DFT results

Within r2SCAN, orthorhombic K₂LiPb₄Rb in No. 63 is found to have an energy separation between the two highest valence bands of 0.17 eV.

monoclinic Bi₂Co₂HfTi in No. 6 was studied in r2SCAN, where its energy separation between the two highest valence bands equals 0.00 eV.

Within r2SCAN+rVV10, hexagonal ordered MoSe₀.₅S₁.₅ in No. 187 is found to have an energy separation between the two highest valence bands of 0.01 eV.

orthorhombic ordered Hg₀.₅Cd₀.₅S in No. 62 was studied in r2SCAN+rVV10, where its energy separation between the two highest valence bands equals 0.06 eV.

tetragonal AgMgO₄P in No. 82 was studied in r2SCAN, where its energy separation between the two highest valence bands equals 0.39 eV.

Within r2SCAN, orthorhombic MgO₁₀P₂Sn₂ in No. 43 is found to have an energy separation between the two highest valence bands of 0.00 eV.

monoclinic C₆H₁₅Cl₃N₃Sc in No. 11 was studied in r2SCAN+rVV10, where its energy separation between the two highest valence bands equals 0.00 eV.

bradleyite (CMgNa₃O₇P) was studied in r2SCAN, where its energy separation between the two highest valence bands equals 0.00 eV.

Within r2SCAN+rVV10, triclinic C₁₀H₈N₄I₄ in No. 2 is found to have an energy separation between the two highest valence bands of 0.07 eV.

rhombohedral Br₈MgPb₃ in No. 166 was studied in r2SCAN+rVV10, where its energy separation between the two highest valence bands equals 0.00 eV.

triclinic Ca₂La₂MgO₁₂Ti₃ in No. 1 was studied in r2SCAN, where its energy separation between the two highest valence bands equals 0.00 eV.

Within r2SCAN, KNaCrO4 in P3m1 is found to have an energy separation between the two highest valence bands of 0.01 eV.

monoclinic BaF₈In₂Zr in No. 10 was studied in r2SCAN, where its energy separation between the two highest valence bands equals 0.68 eV.

orthorhombic AgBaCuSe₂ in No. 67 was studied in r2SCAN+rVV10, where its energy separation between the two highest valence bands equals 0.73 eV.

Within r2SCAN+rVV10, C12H8Cl2N2O4S in P-1 is found to have an energy separation between the two highest valence bands of 0.09 eV.

monoclinic C₁₂H₆N₄ in No. 14 was studied in r2SCAN+rVV10, where its energy separation between the two highest valence bands equals 0.00 eV.